Computed values

Crystal & Space group & Case & Theory & Remark & Result & observed \\
\hline
rutile-type ZrO$_2$ & - & - & HSE06@PBE & - & computed widest gap near the Fermi level 5.507 eV; computed gap between filled and empty levels 5.507 eV & ZrO2 (phase not stated): band gap = 5.8 eV \\
wurtzite AlN & - & neutral native aluminum interstitial, biaxial ε$_∥$ = +1% on (0001), 36 atoms/cell & HSE06+D3(BJ)-ATM & - & computed widest gap near the Fermi level 2.180 eV; computed gap between filled and empty levels 0.476 eV; largest spin moment on one atom 0.040 μB & undoped AlN (wurtzite, P63mc): band gap = 6.2 eV (298 K) \\
GeSi2N4 & Cc & Sb substituting for Ge, 1 in 4 & HSEsol & - & computed widest gap near the Fermi level 1.856 eV; computed gap between filled and empty levels 0.832 eV; net spin moment of the cell 0.996 μB; largest spin moment on one atom 0.196 μB & - \\
ordered Sn$_{0.25}$Si$_{0.75}$O$_2$ & Cmmm & boron at the silicon position (site 1 of 2), 1/6 substitution & hybrid DFT (HSE06) & - & computed widest gap near the Fermi level 4.112 eV; computed gap between filled and empty levels 0.232 eV; net spin moment of the cell 1 μB; largest spin moment on one atom 0.334 μB & - \\
HfSSe & P3m1 & Ta substituting for Hf, 1 in 9 & PBE+D3(BJ) & - & computed widest gap near the Fermi level 0.236 eV; computed gap between filled and empty levels 0.000 eV & - \\
Hf3ZrO8 & Amm2 & neutral O vacancy (site 5 of 6), 24-atom cell & HSE06@PBE & - & computed widest gap near the Fermi level 3.669 eV; computed gap between filled and empty levels 2.245 eV & - \\
Mg2Zn3S5 & Cm & - & DFT (r2SCAN) & - & computed widest gap near the Fermi level 2.934 eV; computed gap between filled and empty levels 2.934 eV & - \\
ordered Ge$_{0.5}$Si$_{0.5}$O$_2$ & Cmmm & nitrogen at the oxygen position (next to 1 Ge and 2 Si), biaxial ε$_∥$ = +2% on (001) ≡ {001}_tet, 25% N & AM05 & - & computed widest gap near the Fermi level 1.067 eV; computed gap between filled and empty levels 0.000 eV & - \\
YAl$_3$In$_2$N$_6$ & P3m1 & carbon at the nitrogen position (site 1 of 6), 1/24 substitution & r2SCAN+D3(BJ)-ATM & - & computed widest gap near the Fermi level 1.319 eV; computed gap between filled and empty levels 0.000 eV & - \\
GeP & - & tellurium at the phosphorus position (site 1 of 3) in a sheet, 1/18 substitution & DFT (LDA) & - & computed widest gap near the Fermi level 1.384 eV; computed gap between filled and empty levels 0.000 eV & - \\
SnSi$_5$C$_6$ & P3m1 & nitrogen at the carbon position (site 6 of 6), 5.56% N doping & DFT (LDA) & - & computed widest gap near the Fermi level 1.393 eV; computed gap between filled and empty levels 0.000 eV & - \\
ordered Sn$_{0.25}$Si$_{0.75}$C & Amm2 & - & PBE+D3 & - & computed widest gap near the Fermi level 0.829 eV; computed gap between filled and empty levels 0.829 eV & - \\
TaSbO$_5$ & Pm & tin at the antimony position, 1/4 substitution & vdW-DF & - & computed widest gap near the Fermi level 1.216 eV; computed gap between filled and empty levels 0.000 eV & - \\
ordered Mg$_{0.5}$Zn$_{0.5}$O & C2/m & gallium at the zinc position (site 2 of 2), 1/6 substitution & r2SCAN+rVV10 & - & computed widest gap near the Fermi level 2.250 eV; computed gap between filled and empty levels 0.000 eV & Mg0.5Zn0.5O (alloy): band gap = 4.5 eV (film) \\
ScCu$_3$In$_2$O$_6$ & C2/m & - & DFT (PBEsol) & - & computed widest gap near the Fermi level 1.105 eV; computed gap between filled and empty levels 1.105 eV & - \\
ZrSiC$_2$ & P3m1 & - & DFT (PBE) & - & computed widest gap near the Fermi level 0.887 eV; computed gap between filled and empty levels 0.887 eV & - \\
ordered GaSe$_{0.75}$S$_{0.25}$ & Pm & arsenic at the selenium position (site 3 of 3), 1/12 substitution & DFT (LDA) & - & computed widest gap near the Fermi level 0.525 eV; computed gap between filled and empty levels 0.000 eV & - \\
BP & R3m & silicon at the phosphorus position, 1/25 substitution & rVV10 & - & computed widest gap near the Fermi level 0.485 eV; computed gap between filled and empty levels 0.000 eV & undoped BP (F-43m): band gap = 2.0 eV (298 K) \\
CuSnF$_6$ & P-1 & - & hybrid DFT (HSE06) & doubtful & computed widest gap near the Fermi level 4.360 eV & - \\
Ga$_3$AlP$_3$As & P3m1 & neutral gallium-site vacancy (next to 3 As and 1 P), 32-atom simulation cell & DFT (PBEsol) & - & computed widest gap near the Fermi level 0.650 eV; computed gap between filled and empty levels 0.000 eV & - \\
YScInN3 & P3m1 & neutral Y vacancy, 24-atom cell & hybrid DFT (HSE06) & - & computed widest gap near the Fermi level 1.676 eV; computed gap between filled and empty levels 0.000 eV; net spin moment of the cell 2.999 μB; largest spin moment on one atom 0.314 μB & - \\
tetragonal LaOCl & P4/nmm & I substituting for Cl, 1 in 16 & hybrid DFT (HSE06) & - & computed widest gap near the Fermi level 5.462 eV; computed gap between filled and empty levels 5.462 eV & - \\
Mg$_3$Cd$_3$SeTe$_5$ & P3m1 & - & HSEsol & - & computed widest gap near the Fermi level 1.456 eV; computed gap between filled and empty levels 1.456 eV & - \\
MoSeTe & - & sheet & HSE06@PBE & - & computed widest gap near the Fermi level 1.770 eV; computed gap between filled and empty levels 1.770 eV & - \\